A substitutional fluorine impurity in diamond cubic Si was studied in DFT-r2SCAN, where its number of unpaired electrons per defect of charge +1 equals 0.0, its number of unpaired electrons per defect of charge 0 equals 1, its number of unpaired electrons per defect of charge -1 equals 0.0 and its m_loc(F), q = 0, PAW-sphere projection equals 0.02 μB.
Re on In's site in zinc-blende InP (F-43m) was studied in r2SCAN+rVV10 (remark: the spin is unsure), where its number of unpaired electrons per defect of charge +2 equals 2, its number of unpaired electrons per defect of charge +1 equals 1, its number of unpaired electrons per defect of charge 0 equals 0.0, its m_loc(Re), q = +2, PAW-sphere projection equals 1.21 μB and its m_loc(Re), q = +1, PAW-sphere projection equals 0.63 μB.
Within r2SCAN+rVV10, a tungsten atom occupying a gallium lattice site in zinc-blende GaSb (remark: the spin is unsure) is found to have a number of unpaired electrons per defect of charge +1 of 2 and a m_loc(W), q = +1, PAW-sphere projection of 1.72 μB.
A titanium interstitial defect in diamond-cubic Ge was studied in DFT-r2SCAN (remark: the spin is unsure; a lower state may be missing), where its number of unpaired electrons per defect of charge +2 equals 2, its number of unpaired electrons per defect of charge +1 equals 3, its m_loc(Ti), q = +2, PAW-sphere projection equals 1.30 μB and its m_loc(Ti), q = +1, PAW-sphere projection equals 1.61 μB.
Interstitial As in zinc-blende AlP (F-43m) was studied in DFT-r2SCAN (remark: the spin is unsure; a lower state may be missing; the guest may have taken a host atom's site), where its number of unpaired electrons per defect of charge +3 equals 0.0.
Interstitial B in zinc-blende ZnSe (F-43m) was studied in DFT-r2SCAN (remark: the spin is unsure; a lower state may be missing), where its number of unpaired electrons per defect of charge +3 equals 0.0, its number of unpaired electrons per defect of charge +1 equals 0.0, its number of unpaired electrons per defect of charge 0 equals 1, its number of unpaired electrons per defect of charge -1 equals 0.0 and its m_loc(B), q = 0, PAW-sphere projection equals 0.17 μB.
A substitutional cadmium impurity in C (Fd3̄m) was studied in DFT-r2SCAN (remark: the spin is unsure), where its number of unpaired electrons per defect of charge +2 equals 2, its number of unpaired electrons per defect of charge +1 equals 3, its number of unpaired electrons per defect of charge 0 equals 2, its number of unpaired electrons per defect of charge -1 equals 1, its number of unpaired electrons per defect of charge -2 equals 0.0 and its m_loc(Cd), q = +2, PAW-sphere projection equals 0.29 μB.
Si on O's site in YAG (Y3Al5O12) (Ia-3d) was studied in DFT-r2SCAN, where its number of unpaired electrons per defect of charge +6 equals 0.0, its number of unpaired electrons per defect of charge +4 equals 0.0, its number of unpaired electrons per defect of charge +2 equals 0.0, its number of unpaired electrons per defect of charge 0 equals 0.0, its number of unpaired electrons per defect of charge -1 equals 1 and its number of unpaired electrons per defect of charge -2 equals 0.0.